Simulation summary

Q: What does r2SCAN meta-GGA give for nickel monophosphide (No. 61)?
A: The formation energy per atom is -0.47 eV per atom.

Task: estimate the r2SCAN meta-GGA result for V$_5$Ba$_2$As$_5$ (No. 87).
Answer: crystal density 5.44 g/cm3, decomposition energy (negative if stable) 54 meV per atom, cohesion energy 4.27 eV per atom and DOS at the Fermi level 0.33 per eV per atom

Q: What does r2SCAN meta-GGA give for TcAs$_4$ (No. 9)?
A: The crystal density is 6.80 g/cm3, the decomposition energy (negative if stable) is -14 meV per atom and the cohesion energy is 3.73 eV per atom.

Task: estimate the LDA+U result for InFeO$_3$ (No. 160).
Answer: spin-spiral rotation angle per unit length (generalized Bloch theorem) 358 ° per nm

Task: estimate the diffusion Monte Carlo on cohesion (with LDA's fixed nodes, against r2SCAN+rVV10) result for Zr$_4$Y$_4$O$_5$N$_4$I$_6$ (No. 115).
Answer: DMC correction to the cohesive energy -0.01 eV per atom

Task: estimate the r2SCAN+rVV10 result for C$_3$Sb$_5$As (No. 147).
Answer: volume per atom 22.6 A^3/atom

Task: estimate the r2SCAN meta-GGA result for IrNi$_{11}$ (No. 189).
Answer: formation energy per atom 0.04 eV per atom

Task: estimate the r2SCAN meta-GGA result for Al$_6$Rh$_4$FeLi (No. 164).
Answer: magnetization M 0.00 μB per atom

Q: What does r2SCAN meta-GGA give for Al2SnSi2 (P2)?
A: The formation energy per atom is 0.08 eV per atom.

Q: What does r2SCAN meta-GGA give for MgSi$_5$ (No. 129)?
A: The crystal density is 2.63 g/cm3, the decomposition energy (negative if stable) is 364 meV per atom, the cohesion energy is 3.86 eV per atom and the DOS at the Fermi level is 0.44 per eV per atom.

Task: estimate the r2SCAN0 result for BeCs$_2$Cl$_4$ (No. 62).
Answer: calculated band gap 8.01 eV

Experiment gives Ni3As2 (tetragonal) a density of 7.86 g/cm³ (273 K).
Q: What does r2SCAN+rVV10 give for trinickel diarsenide (No. 44)?
A: The crystal density is 8.17 g/cm3, the cohesion energy is 4.37 eV per atom and the DOS at the Fermi level is 0.483 per eV per atom.

Task: estimate the the RPA on the spins' coupling (on r2SCAN+U's orbitals) result for vanadium(III) oxyfluoride (No. 2).
Answer: FM stabilisation energy in the random-phase approximation (RPA) -60 meV per magnetic atom

Task: estimate the r2SCAN meta-GGA result for RbTc4O8 (I4/m).
Answer: bulk elastic modulus 113 GPa

Q: What does G0W0 from r2SCAN, before the exciton give for magnesium metaborate (No. 82)?
A: The calculated G₀W₀ quasiparticle gap (excitonic effects neglected) is 10.20 eV.

Q: What does r2SCAN meta-GGA give for α-gadolinium molybdate?
A: The energy by which the lowest altermagnetic ordering is favored over its best non-AM competitor is 0.0 meV per magnetic atom.